Simulation summary

[r2SCAN] tetragonal CrMo2W (P4/mmm, no. 123): W 5d partial density of states at the Fermi level per eV per W atom = 0.29, Mo 4d partial density of states at the Fermi level per eV per Mo atom = 0.42, Cr 3d partial density of states at the Fermi level per eV per Cr atom = 0.47
[r2SCAN] LaMg5Ga2 (Immm): La 5d partial density of states at the Fermi level per eV per La atom = 0.88, La 4f partial density of states at the Fermi level per eV per La atom = 0.10, Ga 4s partial density of states at the Fermi level per eV per Ga atom = 0.027, Ga 4p partial density of states at the Fermi level per eV per Ga atom = 0.47
[r2SCAN] cubic Fe3PaB (Pm-3m, no. 221): Pa 6d partial density of states at the Fermi level per eV per Pa atom = 0.065, Pa 5f partial density of states at the Fermi level per eV per Pa atom = 0.12, Fe 3d partial density of states at the Fermi level per eV per Fe atom = 0.35, B 2p partial density of states at the Fermi level per eV per B atom = 0.044
[r2SCAN] hexagonal SnYb2 (P6_3/mmc, no. 194): Yb 5d partial density of states at the Fermi level per eV per Yb atom = 0.085, Yb 4f partial density of states at the Fermi level per eV per Yb atom = 0.96, Sn 5s partial density of states at the Fermi level per eV per Sn atom = 0.002, Sn 5p partial density of states at the Fermi level per eV per Sn atom = 0.087
[r2SCAN] orthorhombic PbTl2Pd3Ca3 (Amm2, no. 38): Ca 3d partial density of states at the Fermi level per eV per Ca atom = 0.25, Pd 4d partial density of states at the Fermi level per eV per Pd atom = 0.16, Tl 6s partial density of states at the Fermi level per eV per Tl atom = 0.038, Tl 6p partial density of states at the Fermi level per eV per Tl atom = 0.70, Pb 6s partial density of states at the Fermi level per eV per Pb atom = 0.042, Pb 6p partial density of states at the Fermi level per eV per Pb atom = 0.57
[r2SCAN] Ca5(AsO4)3(O2) (P63/m): Ca 3d partial density of states at the Fermi level per eV per Ca atom = 0.010, As 4s partial density of states at the Fermi level per eV per As atom = 0.00, As 4p partial density of states at the Fermi level per eV per As atom = 0.00, O 2p partial density of states at the Fermi level per eV per O atom = 0.073
[r2SCAN] trigonal SnInPd4La2 (P-3m1, no. 164): Sn 5p partial density of states at the Fermi level per eV per Sn atom = 0.79
[r2SCAN] orthorhombic SnInMg2La (Cmcm, no. 63): La 5d partial density of states at the Fermi level per eV per La atom = 0.72, La 4f partial density of states at the Fermi level per eV per La atom = 0.074, In 5s partial density of states at the Fermi level per eV per In atom = 0.026, In 5p partial density of states at the Fermi level per eV per In atom = 0.30, Sn 5s partial density of states at the Fermi level per eV per Sn atom = 0.025, Sn 5p partial density of states at the Fermi level per eV per Sn atom = 0.23
[r2SCAN] tetragonal PdFeSi (P4/nmm, no. 129): Fe 3d partial density of states at the Fermi level per eV per Fe atom = 0.44, Pd 4d partial density of states at the Fermi level per eV per Pd atom = 0.087, Si 3p partial density of states at the Fermi level per eV per Si atom = 0.11
[r2SCAN] HfTi3Bi2 (C2/m): Hf 5d partial density of states at the Fermi level per eV per Hf atom = 0.63, Ti 3d partial density of states at the Fermi level per eV per Ti atom = 0.68, Bi 6s partial density of states at the Fermi level per eV per Bi atom = 0.010, Bi 6p partial density of states at the Fermi level per eV per Bi atom = 0.12
[r2SCAN] orthorhombic Zn5AuCa (Pnma, no. 62): Ca 3d partial density of states at the Fermi level per eV per Ca atom = 0.26, Au 5d partial density of states at the Fermi level per eV per Au atom = 0.029, Zn 3d partial density of states at the Fermi level per eV per Zn atom = 0.003
[r2SCAN] tetragonal Ga2Rh2La (I4/mmm, no. 139): La 5d partial density of states at the Fermi level per eV per La atom = 0.71, La 4f partial density of states at the Fermi level per eV per La atom = 0.072, Rh 4d partial density of states at the Fermi level per eV per Rh atom = 0.24, Ga 4s partial density of states at the Fermi level per eV per Ga atom = 0.047, Ga 4p partial density of states at the Fermi level per eV per Ga atom = 0.32